DFT results

purple plague (Al2Au) (space group Fm-3m, no. 225)
functional: r²SCAN
density of states within about 0.4 eV of the Fermi level: 0.287 states/eV per atom
Drude plasma energy (mean over directions): 7.700 eV
resistivity times mean free path, ρλ (mean over directions): 10.22 10⁻¹⁶ Ω m²

Ta3Sb (space group Pm-3n, no. 223)
functional: PBEsol
density of states within about 0.4 eV of the Fermi level: 0.508 states/eV per atom
shear modulus (Hill average): 91.79 GPa
Young's modulus (Hill average): 239.4 GPa
elastic constant C11: 384.4 GPa
elastic constant C12: 113.5 GPa
elastic constant C44: 70.41 GPa

CuRh (space group P4/mmm)
functional: AM05
density of states within about 0.4 eV of the Fermi level: 1.428 states/eV per atom
energy of mixing from Rh and Cu in the Fm-3m structure: 194.1 meV/atom

NaLi3 (space group Fm-3m)
functional: PBE
density of states within about 0.4 eV of the Fermi level: 0.483 states/eV per atom
shear modulus (Hill average): 3.85 GPa
Young's modulus (Hill average): 10.43 GPa
highest zone-centre vibration of the computed cell: 270.2 cm⁻¹
energy of mixing from Li and Na in the Im-3m structure: 46.25 meV/atom
Poisson's ratio (Hill average): 0.354

Au3CuSc4 (space group Im-3m, no. 229)
functional: LDA+SOC
density of states within about 0.4 eV of the Fermi level: 0.848 states/eV per atom

Ru2Ti (space group I4/mcm, no. 140), in the TiSb2 lattice
functional: PBEsol
density of states within about 0.4 eV of the Fermi level: 1.667 states/eV per atom

ScZrN2 (space group P4/mmm, no. 123)
functional: PBE
density of states within about 0.4 eV of the Fermi level: 0.220 states/eV per atom

TiFe (space group Pm-3m)
functional: LDA
density of states within about 0.4 eV of the Fermi level: 0.466 states/eV per atom